Formula & Space group & Case & Method & Remark & Result \\
\hline
a-In–Ga–Zn–O with cation ratio In:Ga:Zn = 2:1:2 & - & In atom (bonded to 6 O; 2.67 Å from the defect) at interstitial H (charge +1; as a hydroxyl; nearest metals In at 2.6 Å, In at 2.7 Å, Zn at 2.7 Å, Zn at 2.8 Å and Zn at 3.0 Å) & HSE06 on r2SCAN geometries & such values missed their lab check, which had only other elements; a learned potential made the glass & ¹¹⁵In quadrupolar coupling constant C_Q 150 MHz \\
a-HfO$_{2}$ with an OH site density of 6.7 sites/nm² & - & reaction O-H* + HfCp2Me2 → O-Hf(C5H5)2Me* + CH4 (HfCp2Me2 = bis(cyclopentadienyl)dimethylhafnium) at a full inhibitor layer of acetic acid (bound by AcOH + OH* → C2H3O2* + H2O; 6.7 per nm²), less one molecule per cell,, 1.19 nm² supercell & r2SCAN+rVV10 & a surface atom is drawn up, over an unknown barrier; an unconfirmed saddle; one patch of a glass that a learned potential made & H–C distance between the reacting atoms in the transition state 1.45 Å; Hf–O distance between the reacting atoms in the transition state 2.19 Å; O–H distance between the reacting atoms in the transition state 1.18 Å; Hf–C distance between the reacting atoms in the transition state 2.59 Å \\
low-density non-crystalline InGaZnO$_{4}$ (mass density 4.75 g/cm³) & - & O atom (neighbours Zn at 1.93 Å (which has 4 O), In at 2.02 Å (4 O), In at 2.19 Å (5 O); 3.36 Å from the defect) at an O vacancy (charge +1; the missing O was bonded to 2 In and 1 Ga; nearest metals Ga at 1.8 Å, In at 2.1 Å, Zn at 3.3 Å, In at 3.5 Å and In at 3.7 Å) & HSE06 on r2SCAN geometries & not checked against measurements; a learned potential made the glass; this form is never the stable one in HSE06 & isotropic component of the ¹⁷O hyperfine tensor -26.4 MHz; smallest-magnitude ¹⁷O A-tensor principal component -13.9 MHz; ¹⁷O hyperfine coupling A$_{yy}$ (intermediate-magnitude principal value) -14.2 MHz; ¹⁷O hyperfine tensor eigenvalue of greatest magnitude -51.1 MHz \\
alpha-quartz silica & No. 154 & $\mathrm{Mg_{Si}}$ defect, charge -1, spin 1/2, about C1 symmetry, nucleus: Si with 4 O at 1.56 to 1.64 Å, 3.65 Å from the atom with the most spin & DD-PBE0 on HSE06 geometries & HSE06, which gave the structure, may spread the hole too far & Voronoi spin population of the atom 0.000 electrons \\
Rh(111) with subsurface interstitial N & - & 1.8 nitrogen atoms per nm², in the most stable of the sites lying 2.15 to 4.3 Å under the surface & BEEF-vdW on rescaled rev-vdW-DF2 geometries & the same calculation in rev-vdW-DF2 missed its lab check on pure metals & energy of absorption per N atom from NH$_{3}$ gas with release of 3/2 H$_{2}$ gas (negative if exothermic) 2.66 eV; relative energy vs. surface N 2.11 eV \\
second transition state in the aqueous cleavage of the Si-O bond of Si(OH)2-O in the ring Si(OH)2O(SiH2O)2 (a cluster model of strained SiO2) by HF with H3O⁺ & - & 3 further explicit waters, etchant at 1 mol/L, its parts already together, associative path; at this point: H transfer & B3LYP-D4/C-PCM & - & Si–O distance to the leaving group 1.886 Å; unsigned wavenumber of the imaginary mode 604 cm^-1 \\
layer of atomic F on the Pt(111) surface & - & F coverage of 10.6 atoms/nm² & BEEF-vdW on rescaled rev-vdW-DF2 geometries & the same calculation in rev-vdW-DF2 missed its lab check on pure metals & mean adsorption energy per F atom (F taken from gaseous HF minus ½ H2, negative if exothermic) 0.90 eV \\
amorphous In-Zn oxide (In:Zn = 1:5) & - & Zn atom (bonded to 4 O; 2.92 Å from the defect) at an O vacancy (charge +2; the missing O was bonded to 4 Zn; nearest metals Zn at 1.7 Å, Zn at 2.1 Å, Zn at 2.9 Å, Zn at 2.9 Å and Zn at 3.0 Å) & HSE06 on r2SCAN geometries & such values missed their lab check; a learned potential made the glass & QCC C_Q for Zn-67 28.0 MHz \\
baddeleyite (zirconia) & - & $\mathrm{V_{O}}$–$\mathrm{V_{O}}$ complex, ground-state configuration in each charge state & HSE06 & the supercell may bias an open shell's anisotropy; not checked against measurements & change in charged-state formation energy at E$_{F}$ = VBM, q = +1, hydrostatic ΔV/V = -1.5% -54 meV; change in charged-state formation energy at E$_{F}$ = VBM, q = +1, hydrostatic ΔV/V = +1.5% 28 meV; formation energy at -2% (001) biaxial strain relative to the unstrained crystal, charge state +1, Fermi level at the valence band maximum -190 meV; formation energy at +2% (001) biaxial strain relative to the unstrained crystal, charge state +1, Fermi level at the valence band maximum 10 meV; change in defect formation energy at -1% strain under uniaxial stress along [100], charge state +1, Fermi level at the VBM -39 meV; change in defect formation energy at +1% strain under uniaxial stress along [100], charge state +1, Fermi level at the VBM 29 meV \\
bare Ru(0001) & - & bis(ethylcyclopentadienyl)ruthenium adsorbed on a full inhibitor layer of diethyl sulfide (bound by Et2S → C2H5S* + C2H5*; 2.5 per nm²), less one molecule per cell,, 1.57 nm² cell & transition-state theory on rev-vdW-DF2//r2SCAN+rVV10 & not checked against measurements; the inhibitors move aside, over an unknown barrier; with estimated vibrations & Arrhenius activation energy for molecular desorption (250 °C) 0.94 eV; 150 °C rate constant for desorption as the intact molecule, as log10(k/s⁻¹) 7.3; 250 °C rate constant for desorption as the intact molecule, as log10(k/s⁻¹) 9.5; 350 °C rate constant for desorption as the intact molecule, as log10(k/s⁻¹) 10.9 \\
[Pd(H$_{2}$O)$_{4}$]²⁺(aq) ⇌ [Pd(OH)(H$_{2}$O)$_{3}$]⁺(aq) + H⁺(aq) & - & - & PBE0-D3(BJ)/SMD//B3LYP-D4 with 12 explicit outer waters & the same calculation in ωB97M-V/SMD missed its lab check; the method's mean absolute error on like measurements is 2.2 log units; a structure keeps a stray imaginary mode & pKa (25 °C) 1.3 \\
fully strained (unrelaxed in-plane) epitaxial Au layer on Al(100) & - & - & r2SCAN+rVV10 & this method missed its lab check on wetting & ΔE$_{f}$ (ML 1) per atom vs. unstrained bulk metal, negative for wetting -0.41 eV; film growth energy per atom for monolayer 2, referenced to the relaxed bulk metal 0.14 eV; film growth energy per atom for monolayer 3, referenced to the relaxed bulk metal 0.01 eV; change in surface energy on adding the first monolayer, relative to the bulk metal -0.83 J/m2; E$_{b}$ per atom at 1 ML vs. free atoms (positive = bound) 4.23 eV; energy per atom to bury the first monolayer beneath the top substrate layer 0.09 eV \\
two-Hf-backed O dangling-bond trap near the amorphous HfO$_{2}$/single-layer WSe$_{2}$ interface & - & 1.5 angstroms inside the HfO$_{2}$ (amorphous) from interface 1 & HSE06+D3(BJ) & one site in one model; shallow levels aren't counted; a metastable neutral radical may be missing & energetically favoured defect charge q throughout the energy gap of single-layer WSe$_{2}$ -1 e \\
Ta(NtBu)(NEt2)3 adsorbed on bare InP(110) & - & associative (non-dissociative) adsorption at 0.51 nm⁻² & r2SCAN+rVV10 & - & length of the shortest adsorbate-to-surface N-In bond 2.39 Å; largest Ta-N bond length change upon adsorption 0.168 Å; largest C-N bond length change upon adsorption 0.032 Å; largest C-H bond length change upon adsorption -0.011 Å \\
gaseous NiMe⁻ & - & triplet, anion of: methylnickel & ωB97X-D3(BJ) & a ground state's spin is unsure & Hirshfeld atomic charge of Ni -0.55 e; Hirshfeld (stockholder) charge of the coordinated methyl group -0.45 e; Hirshfeld spin on Ni 1.86; spin population on the CH₃ ligand from Hirshfeld analysis 0.14 \\
a-In–Ga–Zn–O with cation ratio In:Ga:Zn = 10:1:1 & - & In atom (bonded to 6 O at 2.06 to 2.29 Å), defect-free quenched configuration #3 & LAK on r2SCAN geometries & such values missed their lab check, which had only other elements; a learned potential made the glass & ¹¹⁵In quadrupolar coupling constant C_Q 226 MHz \\
shorted BaTiO$_{3}$-based FeCAP (P4mm phase, (001) orientation) with Pt(001) electrodes & - & 17-cation-layer film, TiO$_{2}$ termination, biaxial epitaxial strain of -3%, fcc-Pt strained to the film lattice, abrupt monodomain model & HSE06 band edges on the r2SCAN+rVV10 line-up & this method missed its lab check; a band edge is near the Fermi level in r2SCAN+rVV10, so carriers may spill into the film & electron Schottky barrier height with polarization pointing away from the interface 1.05 eV; electron barrier Φ$_{e}$ at the interface with positive bound polarization charge 0.42 eV; p-type Schottky barrier with polarisation pointing away from the interface 2.39 eV; depth of the valence-band maximum below the electrode Fermi level (P toward the interface) 3.01 eV \\
Si$_{2}$Cl$_{6}$ on the Ni/Si-terminated (111) surface of NiSi & - & - & rev-vdW-DF2 & - & ΔE$_{ZPE}$ upon adsorption 0.02 eV; net adsorbate charge (Bader partitioning of the electron density) -0.07 e; adsorption-induced work function shift Δφ for a surface area of 1.16 nm² per adsorbate -0.15 eV; highest harmonic vibrational frequency of the adsorbate 583 cm^-1 \\
cubic yttrium oxide & No. 206 & $\mathrm{V_{Y}}$ defect, charge +1, spin 1, on the Y site with 6 O at a mean 2.28 Å, about C1 symmetry, nucleus: O with 1 O at 1.32 Å and 2 Y at 2.58 to 2.62 Å, 3.84 Å from the atom with the most spin, mean of 2 alike & PBEsol on HSE06 geometries & the state is in doubt & isotropic ¹⁷O hyperfine constant A$_{iso}$ -11.0 MHz; anisotropic part b of the ¹⁷O hyperfine interaction (A∥ = a$_{iso}$ + 2b) -37.4 MHz; Voronoi spin population of the atom 0.461 electrons \\
the aqueous conversion of [Cu(CN)2(H2O)2]⁻ (seesaw, singlet, ligand bound by 2 C) to [Cu(CN)2]⁻ (linear, singlet, ligand bound by 2 C) & - & balanced by liquid water; ligand, in any protonation state: cyanide & ωB97M-V/SMD//B3LYP-D4 with 12 explicit outer waters and a learned potential's vibrations & not checked against measurements; unsure by about 10 kJ/mol & ΔG⦵ at 25 °C 7.0 kJ mol⁻¹ \\
Ta(110) with 25% of its top-layer atoms replaced by Zn & - & - & RPBE & the added element's arrangement is assumed & work function 4.23 eV \\
surface-bound SiI$_{3}$CH$_{3}$ on silicon-terminated NbSi$_{2}$(10$\bar{1}$2) & - & - & optB88-vdW//rev-vdW-DF2 & the same calculation in rev-vdW-DF2 missed its lab check on binding energies; an adsorbed state has a lower form, perhaps behind a barrier & G$_{ads}$ (harmonic), 10 Pa, 200 °C 0.52 eV; G$_{ads}$ (harmonic), 10 Pa, 300 °C 0.79 eV; G$_{ads}$ (harmonic), 10 Pa, 400 °C 1.05 eV \\
unmodified iridium (111) & - & ordered monolayer of the carboxylic acid C19H38O2 (R-COOH → RCOO* + ½ H2, R = octadecyl), surface density 3.93 molecules per nm², 1 in each cell & BEEF-vdW on rev-vdW-DF2 geometries & this kind of calculation missed its lab check; such changes were mostly too negative & work function change upon coating -1.92 eV \\
bixbyite indium oxide & No. 206 & $\mathrm{N_{O}}$–$\mathrm{V_{In}}$ complex, ground-state configuration in each charge state & DD-r2SCAN & not checked against measurements & Ω$_{rel}$ for q = +4 with E$_{F}$ at the valence-band maximum 12.0 Å3; charge-state +4 relaxation volume, Fermi level pinned to the conduction band edge 34.8 Å3; biaxial strain coefficient of the defect formation energy ((001) plane, tensile positive), lowest value over all orientations, charge state +4, Fermi energy at the valence-band edge -177 meV/%; max. slope of formation energy vs. (001) biaxial tensile strain across orientational variants of the defect, q = +4, E$_{F}$ = VBM -84 meV/%; strain derivative of the defect formation energy for uniaxial stress along [110] (tensile strain positive), charge state +4, E$_{F}$ at the VBM, minimum over defect orientations -111 meV/%; formation energy change per unit tensile strain under [110] uniaxial stress, highest value over orientations, q = +4, E$_{F}$ at the valence band maximum 5 meV/% \\
gas-phase reaction BMe(OMe)2 → BMe(OMe) + OMe & - & - & a collision-limit estimate on CCSD(T)//PBE0-D3(BJ) & not checked against measurements & upper bound on log10(k∞/s⁻¹) at 200 °C -42.7; upper bound on log10(k∞/s⁻¹) at 300 °C -31.9; upper bound on log10(k∞/s⁻¹) at 400 °C -24.3 \\
gaseous GaMe(dmae)⁺ & - & singlet, cation of: (2-dimethylaminoethoxo)(methyl)gallium & ωB97X-D3(BJ) & - & Hirshfeld atomic charge of Ga 0.68 e; Hirshfeld (stockholder) charge of the coordinated methyl group 0.01 e; Hirshfeld charge on the 2-dimethylaminoethoxo ligand 0.31 e \\
the gas-phase oxidative addition MoCp(CO)(NO) + CH3CH2I → Mo(C2H5)CpI(CO)(NO) & - & - & ωB97X-D3(BJ) & - & distance in the product between the formerly bonded C and I atoms 4.74 Å; Mayer bond order between the formerly bonded C and I atoms in the product 0.00; length of the newly formed Mo–C bond in the product 2.25 Å; BO_Mayer(Mo–C) of the new bond in the product 0.97; length of the newly formed Mo–I bond in the product 2.76 Å; BO_Mayer(Mo–I) of the new bond in the product 1.01 \\
amorphous GeO2 & - & reaction Ge-O + H2 → Ge-H + H-O of one molecule with one Ge-O bond, lowest found in a search over such bonds & r2SCAN on r2SCAN+rVV10 geometries & the same calculation in r2SCAN+rVV10 missed its lab check on reaction energies; a learned potential made the glass; reducing the cations instead may be far more favourable & reaction energy ΔE referenced to the isolated molecule and the bare glass, negative if favorable -0.67 eV \\
bare TiN(100) against amorphous SiO$_{2}$ terminated by 4.1 OH per nm² & - & initial uptake of trichloro(cyclopentadienyl)hafnium with no inhibitor, precursor pressure of 10 Pa & transition-state theory on optB88-vdW//r2SCAN+rVV10 (no better than guessing on published processes) & r2SCAN+rVV10 missed its lab check on sticking probabilities; first steps on ideal surfaces, not a film's selectivity; one patch of a glass that a learned potential made; the slab has a lower form; this approach missed its lab check on selectivity; uptake on SiO2 may be too low; uptake on TiN(100) may be too high & log₁₀ of the uptake selectivity ratio, TiN(100) over SiO$_{2}$, at 150 °C 0.2; log₁₀ of the uptake selectivity ratio, TiN(100) over SiO$_{2}$, at 250 °C 1.0; log₁₀ of the uptake selectivity ratio, TiN(100) over SiO$_{2}$, at 350 °C 0.8 \\
gas-phase reaction CuH → Cu + H & - & - & a collision-limit estimate on r2SCAN-D4//PBE0-D3(BJ) & not checked against measurements & upper bound on log10(k∞/s⁻¹) at 200 °C -15.6; upper bound on log10(k∞/s⁻¹) at 300 °C -10.3; upper bound on log10(k∞/s⁻¹) at 400 °C -6.5 \\
As substituted for one Mo atom 2.3 Å beneath the Mo/Si-terminated tetragonal MoSi$_{2}$(110) surface & - & off-site relaxation of As & rev-vdW-DF2 & metastable, as a structure with a displaced host atom lies lower & vertical position of As above the clean surface's outermost atoms -1.42 Å; Δr(As) relative to the lattice site 0.89 Å; distance between As and the closest Si atom 2.53 Å; distance between As and the closest Mo atom 2.62 Å; Bader charge on As -0.38 e; maximum relaxation distance of any host atom 0.74 Å \\
aqueous-phase scission of the germanium–oxygen bond in Ge(OH)$_{2}$F-OGe(OH)$_{3}$ (a molecular model for GeO$_{2}$) by the HF$_{2}$⁻ ion & - & 3 additional explicit water molecules, 1 M etchant, associative mechanism & PBE0-D3(BJ)/SMD//B3LYP-D4 & this method missed its lab check; in ωB97M-V/SMD it lies below a neighboring minimum, so is no barrier from that side & relative Gibbs energy of the third transition state (hydrogen transfer, 25 °C, separated reactants = 0) -9.7 kJ mol⁻¹ \\